According to PBE, CsLaTiO4 (cesium lanthanum titanium oxide) (P4/nmm, tetragonal) has a computed band gap E_g of 1.86 eV.